Calculated properties

When the reaction O-SiH(NMe2)2* + H2O → O-SiH(NMe2)(OH)* + HNMe2 (co-reactant's ligand exchange; following O-H* + SiH(NMe2)3 → O-SiH(NMe2)2* + HNMe2; the grafted Si is bonded to one O of the surface) on α-cristobalite SiO2(101) with 4.9 Q3 silanols (single Si-OH) per nm² (lateral cell area of 1.63 nm²) is calculated with rev-vdW-DF2//r²SCAN+rVV10 (remark: not checked against measurements; other bonds change too), the overall reaction energy, from separated reactants to separated products is -0.35 eV.

We ran r²SCAN+rVV10 on the reaction Ru(EtCp)(dmpd) → C14H19Ru* + H* (by C-H scission; Ru(EtCp)(dmpd) = (2,4-dimethylpentadienyl)(ethylcyclopentadienyl)ruthenium) at a full inhibitor layer of butylphosphonic acid (bound by BuPO3H2 → PC4H10O3* + ½ H2; 5.7 per nm²), less one molecule per cell, on bare Ru(0001) (1.57 nm² cell) (remark: not checked against measurements; a product has no bond to the surface, and might desorb; the reference layer relaxed to a lower form) and found that its ΔE_r for forming the adsorbed products from the non-interacting reactants is 0.57 eV.

When the reaction Ta(NMe2)5 → C10H29N5Ta* + H* (by C-H scission; Ta(NMe2)5 = pentakis(dimethylamido)tantalum) on clean (110) facet of W (slab cell with a surface area of 1.13 nm²) is calculated with optB88-vdW//r²SCAN+rVV10 (remark: not checked against measurements), the reaction energy to the adsorbed products relative to the separated reactants (annealed surface) is -2.73 eV.

When cleavage of chlorine from surface-bound MoCl3, with MoCl2 and Cl both staying adsorbed, on tetragonal MoSi2(112) terminated by silicon is calculated with RPBE//rev-vdW-DF2 (remark: this method puts whole depositions too far uphill), the ΔE_rxn (species adsorbed separately) is -0.63 eV.

We ran optB88-vdW//rev-vdW-DF2 on decomposition of adsorbed Mo(CO)(NO) to adsorbed Mo(NO) and adsorbed CO on the Mo(321) surface (remark: this method puts whole depositions too far uphill; a ligand is bound by another atom than usual) and found that its ΔE_rxn (species adsorbed separately) is 0.37 eV.

We ran rev-vdW-DF2 on ring scission on Rh(111) (*cyclo[SiSiSi] → *SiSiSi) (remark: not checked against measurements; an adsorbate's atoms are at most weakly bonded to each other) and found that its ΔE_rxn (species adsorbed separately) is 0.06 eV.

When the reaction [C3H4F3S]* + MoO2Cl2 → Cl* + [C3H4F3S]MoO2Cl at a full inhibitor layer of CF3C2H4SH (bound by CF3C2H4SH + NH2* → C3H4SF3* + NH3; 3.4 per nm²) on amorphous Si3N4, surface groups: 4.3 NH2/nm² + 4.3 NH/nm² (slab cell with a surface area of 1.16 nm²) is calculated with HSE06-D3(BJ)//r²SCAN+rVV10 (remark: not checked against measurements; its edge-sharing tetrahedra may be unusually reactive; one patch of a glass that a learned potential made; the slab has a lower form), the ΔE_r for forming the adsorbed products from the non-interacting reactants is -0.71 eV and the energy of the separated products relative to the separated reactants is 0.32 eV.

When the reaction AlH(iPr-amd)* → Al(iPr-amd)* + H* on Cu(111) (iPr-amd: N,N'-diisopropylacetamidinate) is calculated with rev-vdW-DF2 (remark: this method puts whole depositions too far uphill), the ΔE_rxn (species adsorbed separately) is -0.08 eV.

When the reaction Hf(NMe2)4 → HfC8H24N4(H)* (in which the surface's O-H bond parts, with what it took from the surface in brackets; Hf(NMe2)4 = tetrakis(dimethylamido)hafnium) at a full inhibitor layer of 1,3-dimethylimidazol-2-ylidene (bound by IMe + H* → C5H9N2*; 0.8 per nm²) on amorphous HfO2 surface bearing 6.7 OH groups per nm² (slab cell with a surface area of 1.19 nm²) is calculated with rev-vdW-DF2//r²SCAN+rVV10 (remark: not checked against measurements; one patch of a glass that a learned potential made; other bonds change too), the ΔE_r for forming the adsorbed products from the non-interacting reactants is -2.17 eV.

When the surface reaction Mo(NH)Br3(ads) + H(ads) → Mo(NH)Br2(ads) + HBr(ads) on Mo/N-terminated β-Mo2N(001) is calculated with RPBE//rev-vdW-DF2 (remark: this method puts whole depositions too far uphill; the program warned about an electronic state), the ΔE_rxn (species adsorbed separately) is 2.08 eV.